{"formula": "baddeleyite-type HfO2", "case": "vanadium substituting for Hf, net spin 1 μB at charge +2 and 0 μB at charge +1", "xc": "DFT-r2SCAN", "remark": "the same atoms are lower as another defect; one charge would lose its carrier to a band; from an extrapolated curve; such values missed their lab check", "E_rel (q = +2, from the q = +1 geometry) [eV]": 0.84, "Huang–Rhys factor S for relaxation in charge state +2 from the geometry of charge state +1": 28}
{"formula": "α-quartz SiO2", "sg": "P3221", "case": "interstitial Si, net spin 1 μB at charge +3 and 0 μB at charge +2", "xc": "DD-r2SCAN", "remark": "one charge is never the lowest (negative U); an unsure charge correction; such values missed their lab check", "E_rel (q = +3, from the q = +2 geometry) [eV]": 2.03, "Huang–Rhys factor S for relaxation in charge state +3 from the geometry of charge state +2": 50, "energy of the effective phonon mode at charge +3, 1D configuration coordinate for the +3/+2 transition [meV]": 36, "E_rel (q = +2, from the q = +3 geometry) [eV]": 1.87, "Huang–Rhys factor S for relaxation in charge state +2 from the geometry of charge state +3": 57, "energy of the effective phonon mode at charge +2, 1D configuration coordinate for the +3/+2 transition [meV]": 28}
{"formula": "monoclinic Ga2O3", "case": "Fe_{Ga} center, on the Ga site with 6 O neighbours at a mean 2.00 Å, net spin 5 μB at charge 0 and 4 μB at charge -1", "xc": "HISS", "remark": "this level is far from its measurements; such values missed their lab check", "E_rel (q = 0, from the q = -1 geometry) [eV]": 1.07, "Huang–Rhys factor S for relaxation in charge state 0 from the geometry of charge state -1": 17, "energy of the effective phonon mode at charge 0, 1D configuration coordinate for the 0/-1 transition [meV]": 57, "E_rel (q = -1, from the q = 0 geometry) [eV]": 1.03, "Huang–Rhys factor S for relaxation in charge state -1 from the geometry of charge state 0": 18, "energy of the effective phonon mode at charge -1, 1D configuration coordinate for the 0/-1 transition [meV]": 52}
{"formula": "diamond cubic Si", "case": "(Se_{Si}–H_{i}) defect complex, net spin 0 μB at charge +1 and 1 μB at charge 0", "xc": "DFT-HSE06", "remark": "depends on the cell's size; such values missed their lab check", "E_rel (q = +1, from the q = 0 geometry) [eV]": 0.03, "Huang–Rhys factor S for relaxation in charge state +1 from the geometry of charge state 0": 1.2, "energy of the effective phonon mode at charge +1, 1D configuration coordinate for the +1/0 transition [meV]": 25, "E_rel (q = 0, from the q = +1 geometry) [eV]": 0.02, "Huang–Rhys factor S for relaxation in charge state 0 from the geometry of charge state +1": 1.1, "energy of the effective phonon mode at charge 0, 1D configuration coordinate for the +1/0 transition [meV]": 23}
{"formula": "alpha-Al2O3", "sg": "R-3c", "case": "Br on O's site, net spin 1 μB at charge +4 and 2 μB at charge +3, in a metastable form at charge +3", "xc": "DFT-r2SCAN", "remark": "it has rearranged away from the named sites; one charge is never the lowest (negative U); the spin is unsure; a lower electronic state was found; an unsure charge correction; such values missed their lab check", "E_rel (q = +4, from the q = +3 geometry) [eV]": 1.62, "Huang–Rhys factor S for relaxation in charge state +4 from the geometry of charge state +3": 32, "energy of the effective phonon mode at charge +4, 1D configuration coordinate for the +4/+3 transition [meV]": 43, "E_rel (q = +3, from the q = +4 geometry) [eV]": 2.17, "Huang–Rhys factor S for relaxation in charge state +3 from the geometry of charge state +4": 62, "energy of the effective phonon mode at charge +3, 1D configuration coordinate for the +4/+3 transition [meV]": 31}
{"formula": "baddeleyite (ZrO2)", "case": "Re_{Zr} center, net spin 3 μB at charge 0 and 2 μB at charge -1", "xc": "DD-r2SCAN", "remark": "such values missed their lab check", "E_rel (q = 0, from the q = -1 geometry) [eV]": 0.85, "Huang–Rhys factor S for relaxation in charge state 0 from the geometry of charge state -1": 14, "energy of the effective phonon mode at charge 0, 1D configuration coordinate for the 0/-1 transition [meV]": 54, "E_rel (q = -1, from the q = 0 geometry) [eV]": 0.77, "Huang–Rhys factor S for relaxation in charge state -1 from the geometry of charge state 0": 13, "energy of the effective phonon mode at charge -1, 1D configuration coordinate for the 0/-1 transition [meV]": 50}
{"formula": "β-Si3N4", "sg": "#176", "case": "Nb_{Si} center, net spin 1 μB at charge 0 and 2 μB at charge -1", "xc": "DFT-r2SCAN", "remark": "such values missed their lab check", "E_rel (q = 0, from the q = -1 geometry) [eV]": 0.79, "Huang–Rhys factor S for relaxation in charge state 0 from the geometry of charge state -1": 18, "energy of the effective phonon mode at charge 0, 1D configuration coordinate for the 0/-1 transition [meV]": 36, "E_rel (q = -1, from the q = 0 geometry) [eV]": 0.79, "Huang–Rhys factor S for relaxation in charge state -1 from the geometry of charge state 0": 17, "energy of the effective phonon mode at charge -1, 1D configuration coordinate for the 0/-1 transition [meV]": 37}
{"formula": "wurtzite GaN", "case": "N_{Ga} center, net spin 0 μB at charge +2 and 1 μB at charge +1, in a metastable form at charge +1", "xc": "DD-r2SCAN", "remark": "a lower electronic state was found; such values missed their lab check", "E_rel (q = +2, from the q = +1 geometry) [eV]": 0.84, "Huang–Rhys factor S for relaxation in charge state +2 from the geometry of charge state +1": 27, "energy of the effective phonon mode at charge +2, 1D configuration coordinate for the +2/+1 transition [meV]": 27, "E_rel (q = +1, from the q = +2 geometry) [eV]": 0.94, "Huang–Rhys factor S for relaxation in charge state +1 from the geometry of charge state +2": 34, "energy of the effective phonon mode at charge +1, 1D configuration coordinate for the +2/+1 transition [meV]": 24}
{"formula": "hexagonal La2O3", "sg": "P-3m1", "case": "Al on La's site, net spin 1 μB at charge +1 and 0 μB at charge 0", "xc": "DFT-r2SCAN", "remark": "from an extrapolated curve; such values missed their lab check", "E_rel (q = +1, from the q = 0 geometry) [eV]": 0.73, "Huang–Rhys factor S for relaxation in charge state +1 from the geometry of charge state 0": 30}
{"formula": "zinc-blende SiGe", "sg": "F-43m", "case": "Fe on Si's site, an ordered alloy, net spin 5 μB at charge -1 and 4 μB at charge -2", "xc": "HISS", "remark": "such values missed their lab check", "E_rel (q = -1, from the q = -2 geometry) [eV]": 0.03, "Huang–Rhys factor S for relaxation in charge state -1 from the geometry of charge state -2": 1.3, "energy of the effective phonon mode at charge -1, 1D configuration coordinate for the -1/-2 transition [meV]": 26, "E_rel (q = -2, from the q = -1 geometry) [eV]": 0.03, "Huang–Rhys factor S for relaxation in charge state -2 from the geometry of charge state -1": 1.3, "energy of the effective phonon mode at charge -2, 1D configuration coordinate for the -1/-2 transition [meV]": 26}
{"formula": "ZnGaInO4", "sg": "#10", "case": "(Sn_{Ga}–H_{i}) defect complex, with its cations ordered, net spin 1 μB at charge +1 and 0 μB at charge 0, in a metastable form at charge 0", "xc": "HISS", "remark": "one charge is never the lowest (negative U); the pair isn't bound at some charges; from an extrapolated curve; such values missed their lab check", "E_rel (q = 0, from the q = +1 geometry) [eV]": 1.37}
{"formula": "4H-SiC", "case": "Co_{i} center, net spin 1 μB at charge 0 and 0 μB at charge -1", "xc": "DFT-HSE06", "remark": "one charge is never the lowest (negative U); such values missed their lab check", "E_rel (q = 0, from the q = -1 geometry) [eV]": 0.35, "Huang–Rhys factor S for relaxation in charge state 0 from the geometry of charge state -1": 5.2, "energy of the effective phonon mode at charge 0, 1D configuration coordinate for the 0/-1 transition [meV]": 59, "E_rel (q = -1, from the q = 0 geometry) [eV]": 0.33, "Huang–Rhys factor S for relaxation in charge state -1 from the geometry of charge state 0": 4.9, "energy of the effective phonon mode at charge -1, 1D configuration coordinate for the 0/-1 transition [meV]": 59}
{"formula": "w-AlN", "case": "N_{Al} center, net spin 0 μB at charge 0 and 1 μB at charge -1, in a metastable form at charge 0", "xc": "HISS", "remark": "a lower electronic state was found; such values missed their lab check", "E_rel (q = 0, from the q = -1 geometry) [eV]": 1.32, "Huang–Rhys factor S for relaxation in charge state 0 from the geometry of charge state -1": 23, "energy of the effective phonon mode at charge 0, 1D configuration coordinate for the 0/-1 transition [meV]": 52, "E_rel (q = -1, from the q = 0 geometry) [eV]": 1.34, "Huang–Rhys factor S for relaxation in charge state -1 from the geometry of charge state 0": 24, "energy of the effective phonon mode at charge -1, 1D configuration coordinate for the 0/-1 transition [meV]": 52}
{"formula": "ordered Hf0.5Zr0.5O2", "sg": "#7", "case": "Cu_{Hf} center, net spin 2 μB at charge -1 and 1 μB at charge -2", "xc": "DD-r2SCAN", "remark": "such values missed their lab check", "E_rel (q = -1, from the q = -2 geometry) [eV]": 1.00, "Huang–Rhys factor S for relaxation in charge state -1 from the geometry of charge state -2": 20, "energy of the effective phonon mode at charge -1, 1D configuration coordinate for the -1/-2 transition [meV]": 45, "E_rel (q = -2, from the q = -1 geometry) [eV]": 1.05, "Huang–Rhys factor S for relaxation in charge state -2 from the geometry of charge state -1": 24, "energy of the effective phonon mode at charge -2, 1D configuration coordinate for the -1/-2 transition [meV]": 38}